DFT results

According to r2SCAN+U, ZnV3O8 in Ima2 has a shear modulus of 44 GPa and a Young's modulus of 118 GPa.
At the r2SCAN+rVV10 level, SeO2 in I4/m shows a shear modulus of 8 GPa and a Young's modulus of 19 GPa.
According to DFT-PBEsol, Ca4ScGa2AlO10 in P2_1/c has a shear modulus of 65 GPa and a Young's modulus of 169 GPa.
According to DFT-r2SCAN, Mg6Cu16Si7 in Fm-3m has a shear modulus of 66 GPa and a Young's modulus of 167 GPa.
At the r2SCAN+rVV10 level, NaIr3GaAl2 in P4/nmm shows a shear modulus of 38 GPa and a Young's modulus of 100 GPa.
At the DFT-r2SCAN level, Cs2PbW3O12 in R32 shows a shear modulus of 51 GPa and a Young's modulus of 128 GPa.
According to r2SCAN+D4, Sc3Bi2Br2 in R-3m has a shear modulus of 18 GPa and a Young's modulus of 44 GPa.
According to DFT-r2SCAN, KGaO2 in Pbca has a shear modulus of 32 GPa and a Young's modulus of 83 GPa.
According to r2SCAN+rVV10, ZnGa2GeAs4 in I-42m has a shear modulus of 46 GPa and a Young's modulus of 114 GPa.
At the DFT-r2SCAN level, double perovskite Sr2CaWO6 in P2_1/c shows a shear modulus of 65 GPa and a Young's modulus of 167 GPa.
According to DFT-r2SCAN, Cu2Se in P-1 has a shear modulus of 17 GPa and a Young's modulus of 47 GPa.
At the DFT-r2SCAN level, Ba8Hf3Ta4O24 in Cmmm shows a shear modulus of 86 GPa and a Young's modulus of 216 GPa.